Simulation summary

reaction SiH3N(CH3)2* → N(CH3)2* + SiH3* on Ru/Si-terminated CsCl-type RuSi(110) precovered with 6.2 CO per nm², periodic surface cell of 0.97 square nanometres
functional: harmonic transition-state theory on RPBE//rev-vdW-DF2
remark: the surface itself rearranges; no saddle was found on the path; may be too fast, as any rise to the separated fragments isn't counted
log₁₀ of the reaction probability per gas-surface collision at 300 °C, without blocking by the layer: -15.4

the aqueous cleavage of the Ta-O bond of TaO(OH)2-OTaO(OH)2 (a cluster model of Ta2O5) by HF2⁻ with NH4⁺, 3 further explicit waters, etchant at 1 mol/L, its parts already together, an alternative to the lowest path found, a path on which the metal first binds the new group
functional: ωB97M-V/SMD//B3LYP-D4
remark: this method missed its lab check; the vibrations don't confirm a saddle; the metal has fewer neighbors than in many solids, so may react far more easily than its film; the metal may hold too few waters; ωB97M-V's barriers on metals are below measured ones; forms with a further bridge, which can be much lower, were left out
free energy of activation ΔG<sub>act</sub> (25 °C, max. rise from reactants or any prior minimum): 71.2 kJ/mol

the aqueous cleavage of the Si-H bond of SiF3-H by HF with H3O⁺, 3 further explicit waters, etchant at 1 mol/L, its parts already together, associative path
functional: LC-ωPBE-D3(BJ)/SMD//B3LYP-D4
remark: this method missed its lab check
free energy of activation ΔG<sub>act</sub> (25 °C, max. rise from reactants or any prior minimum): 76.5 kJ/mol
lg(k/s⁻¹) per bond from Eyring theory at 25 °C and c(preassociated etchant) = 1 mol/L: -0.6

amorphous HfO<sub>2</sub> surface with OH at an areal density of 6.7 nm⁻², C atom (in a molecule with no bond to the surface; bonded to 2 H and 2 C; one of 2 alike) of intact adsorbed Ru(EtCp)2, coverage = 0.84/nm2
functional: r²SCAN ΔSCF on r²SCAN+rVV10 geometries
remark: not checked against measurements; one small patch, and a learned potential made the glass
core-level C 1s binding-energy shift (relative to C bonded to 2 H and 2 C in gaseous Ru(EtCp)2): -0.74 eV
initial-state part of the C 1s shift (relative to C bonded to 2 H and 2 C in gaseous Ru(EtCp)2): 0.06 eV
final-state (screening) part of the C 1s shift (relative to C bonded to 2 H and 2 C in gaseous Ru(EtCp)2): -0.80 eV

Al<sub>3</sub>Ni<sub>2</sub> (P-3m1), free-standing [2-1-10] nanowire (d = 1.15 nm), 31-atom Al<sub>19</sub>Ni<sub>12</sub> repeat unit
functional: PBEsol on rescaled r²SCAN geometries
remark: this method missed its lab check on elements' work functions
electron work function: 4.22 eV

short-circuited WN(0001)/Al<sub>0.86</sub>B<sub>0.14</sub>N(0001)/WN(0001) capacitor with a wurtzite film and N-terminated electrodes, thickness 8 cation planes, zigzag-chain ordered alloy (minority cation), NiAs-type WN electrodes strained to the film's lattice, abrupt monodomain model, planes counted from the electrode P points away from
functional: r²SCAN+rVV10
remark: not checked against measurements; the electrode is strained by up to 5.5%; an electrode reconstructed
electronic density of states D(E<sub>F</sub>) in cation layer 7: 0.0039 per eV per cation
electronic density of states D(E<sub>F</sub>) in cation layer 8: 0.0040 per eV per cation

amorphous Ga-Zn oxide (Ga:Zn = 1:1), defect-free, quenched sample 8
functional: HSE06 ΔSCF on r²SCAN geometries
remark: such values missed their lab check; a learned potential made the glass
shift in mean XPS binding energy difference (O 1s − Ga 2p), referenced to crystalline β-phase Ga<sub>2</sub>O<sub>3</sub>: -0.24 eV
offset of the average oxygen 1s minus zinc 2p binding-energy difference from the crystalline ZnO value: -0.17 eV

antiferrodistortive TiSrO<sub>3</sub>, Mn dopant on a Ti site, charge -2, spin 5/2, about Ci symmetry, nucleus: Ti with 6 O at 1.81 to 2.03 Å, 3.88 Å from the atom with the most spin, mean of 4 alike
functional: DD-PBE0 on HSE06 geometries
remark: not checked against measurements; some of the distortion may be the host's own
C<sub>Q</sub>(⁴⁷Ti): -24.1 MHz

Al(Me-amd)(C<sub>2</sub>H<sub>5</sub>)<sub>2</sub> on the Al/Ru-terminated RuAl(110) surface, Me-amd: N,N'-dimethylacetamidinate
functional: rev-vdW-DF2
d(Al_ads–Ru_surf), shortest: 2.49 Å
minimum Al-Al bond length between adsorbate and surface: 2.66 Å
d(C_ads–Ru_surf), shortest: 2.34 Å
d(N_ads–Al_surf), shortest: 2.01 Å
d(N_ads–Ru_surf), shortest: 2.29 Å
longest aluminum-carbon bond length in the adsorbate: 2.20 Å

wurtzite GaN (P63mc), W on Ga's site, charge +2, spin 1/2, about Cs symmetry, nucleus: N with 1 W at 1.94 Å and 3 Ga at 2.03 Å, 1.94 Å from the atom with the most spin
functional: r²SCAN on HSE06 geometries
C<sub>Q</sub>(¹⁴N): 0.71 MHz
atomic spin population (Voronoi partitioning): 0.052 electrons

interstitial H near Si<sub>3</sub>N<sub>4</sub> on polar Al<sub>0.25</sub>Ga<sub>0.75</sub>N faces, in the amorphous Si<sub>3</sub>N<sub>4</sub> layer adjoining the N face of Al<sub>0.25</sub>Ga<sub>0.75</sub>N, (000-1), 5.7 Å away from interface 2, the +1 charge state binding to 1 N, the -1 state to 1 Si
functional: HSE06 hybrid DFT
remark: one site in one model
net magnetic moment (spin only) in charge state +1: 0.00 Bohr magnetons
H–N bond length, the shortest bond of the H atom, in charge state +1: 1.020 Å
IAO charge of the H atom, charge state +1: 0.31 e

gaseous TiCl3(OAc), name: (acetato)trichlorotitanium
functional: CCSD(T)//ωB97X-D3(BJ)
remark: not checked against measurements; a large triples correction
EA_v: 2.06 eV
adiabatic electron affinity (EA_a): 2.55 eV
vertical detachment energy of the anion: 3.02 eV